Simulation summary

Task: estimate the r2SCAN+SOC result for Pd2CuSn4 [R-3m] (+1.8% shear strain between [0001] and [1-100]).
Answer: electronic DOS in a window of about ±0.2 eV centered on the Fermi energy 0.350 states/eV per atom

Q: What does r2SCAN meta-GGA give for fcc palladium (-1.6% biaxial strain in the (110) plane)?
A: The λ is 0.386 and the electronic mean free path ℓ at 300 K is 7.943 nm.

Q: What does HSE06 hybrid DFT give for the yttrium aluminum nitride Y3AlN4 [R3m] (on the lattice of In3AlN4)?
A: The computed E_g (direct) is 3.514 eV.

Task: estimate the DFT (PBEsol) result for the strontium magnesium copper silicide SrMgCu2Si2 [P-3m1].
Answer: lowest zone-centre optic mode frequency (negative when imaginary) 101.8 1/cm

Task: estimate the r2SCAN+D3(BJ) result for the scandium zinc aluminum oxide ScZnAlO4 [Imma].
Answer: heat of formation -3.0 eV per atom

Q: What does r2SCAN meta-GGA give for intermetallic Mg2Pt5Cu [I4/mmm]?
A: The 300 K lattice-scattering resistivity in the basal plane is 9.809 μΩ·cm, the phonon-limited resistivity along the c axis at 300 K is 10.72 μΩ·cm, the λ is 0.320 and the electronic mean free path ℓ at 300 K is 10.76 nm.

Task: estimate the DFT (PBEsol) result for Mg3NSb [Pm-3m].
Answer: max. Γ phonon freq. (computed cell) 454.7 1/cm

Q: What does DFT (PBEsol) give for intermetallic Nb3W2Mo [P2/m]?
A: The computed electronic band gap is 0.0 eV.

Task: estimate the SOGGA result for SnVAsO6 [P312] (remark: not the ground state).
Answer: volume per atom 11 Å³/atom

Q: What does PBE0 give for In3GaAlAs5 [Cm] (on the lattice of In3GaAlP5)?
A: The computed electronic band gap is 2.2 eV.

Q: What does r2SCAN meta-GGA give for the magnesium indium tin oxide MgIn2SnO6 [R3] (+1% uniaxial strain along [1-100], other dimensions held)?
A: The computed E_g (direct) is 2.490 eV.

Q: What does HSE06 hybrid DFT give for VSn [R-3m] (remark: doubtful: it includes the strain energy of another functional's geometry)?
A: The heat of formation is 0.3 eV per atom.

Q: What does PET-OMat-S (machine-learned potential) give for intermetallic HfMoGa [I4mm]?
A: The bulk modulus B is 154 GPa.

Q: What does rVV10 give for Ca2TeBr2 [C2/m]?
A: The volume per atom is 33 Å³/atom.

Task: estimate the HSE06 hybrid DFT result for MgO [Fm-3m] (+1.2% biaxial strain in the (110) plane).
Answer: computed electronic band gap 6.3 eV
In the lab, unstrained MgO (rocksalt, Fm-3m) shows a band gap of 7.5 eV (direct).

Task: estimate the HSE06 hybrid DFT result for Sc2GeTe [P63/mmc].
Answer: heat of formation -1.2 eV per atom